{"formula": "(010) NbW2Mo surface", "sg": "Immm, No. 71", "case": "4.5 Å thick film", "xc": "MACE-MPA-0 (machine-learned potential)", "E_surf [J m⁻²]": 2.7}
{"formula": "PuBi (plutonium monobismuthide)", "sg": "Fm-3m, No. 225", "case": "(110) surface, 6.7 Å thick film", "xc": "PBEsol+SOC", "remark": "not the ground state", "E_surf [J m⁻²]": 1.0}
{"formula": "(001) pseudobrookite Sc2TiO5 surface", "case": "20.0 Å thick film", "xc": "vdW-DF3-opt1", "remark": "doubtful: it includes the strain energy of another functional's geometry", "E_surf [J m⁻²]": 1.2}
{"formula": "(10-11) Pd4Cu3Al2 surface", "sg": "P-3m1, No. 164", "case": "9.9 Å thick film", "xc": "GGA-PBEsol", "E_surf [J m⁻²]": 2.1}
{"formula": "(10-11) BaBi2O6 surface", "sg": "P-31m, No. 162", "case": "14.8 Å thick film", "xc": "r²SCAN+rVV10", "E_surf [J m⁻²]": 0.8}
{"formula": "(100) RbAgO2 surface", "sg": "C2/c, No. 15", "case": "9.8 Å thick film", "xc": "r²SCAN+D3(BJ)", "E_surf [J m⁻²]": 0.6}
{"formula": "(010) Ag7Zn2Ga2 surface", "sg": "Imm2, No. 44", "case": "5.9 Å thick film", "xc": "BLYP", "remark": "doubtful: it includes the strain energy of another functional's geometry", "E_surf [J m⁻²]": 0.4}
{"formula": "(001) ErTiSi surface", "sg": "P4/nmm, No. 129", "case": "7.5 Å thick film", "xc": "PET-OMat-S (machine-learned potential)", "E_surf [J m⁻²]": 0.6}
{"formula": "(0001) Mg4IrCu2 surface", "sg": "R-3m, No. 166", "case": "14.1 Å thick film", "xc": "MACE-MPA-0 (machine-learned potential)", "E_surf [J m⁻²]": 0.8}
{"formula": "SrMg2InSn", "sg": "I4mm", "case": "(100) surface, 7.0 Å film", "xc": "HSE", "remark": "doubtful: it includes the strain energy of another functional's geometry", "E_surf [J m⁻²]": 0.8}
{"formula": "(100) HfTi2Ga2 surface", "sg": "P4/mbm, No. 127", "case": "10.8 Å thick film", "xc": "PET-MAD-S 1.6 (machine-learned potential)", "E_surf [J m⁻²]": 2.2}
{"formula": "La2AgP2O", "sg": "C2/m", "case": "(110) surface, 4.0 Å film", "xc": "HSE", "E_surf [J m⁻²]": 0.8}